Calculated properties

At the HSE06 hybrid DFT level, C2Ga2Nb3V [P3m1] (remark: doubtful: it includes the strain energy of another functional's geometry) shows a formation energy per atom of -0.65 eV atom⁻¹. At the HSE06 hybrid DFT level, K2PbTe4Ti [P2/m] shows a formation energy per atom of -0.85 eV atom⁻¹. According to OFR2, AuMgY2 [P4/mmm] has a formation energy per atom of -0.50 eV atom⁻¹. According to DFT-LDA, AgCu2S4Sb [I-42m] has a formation energy per atom of -0.28 eV atom⁻¹.